Simulation summary

We ran r2SCAN on Np2PuScP4 in P2/m and found that its formation energy is -1.54 eV/atom.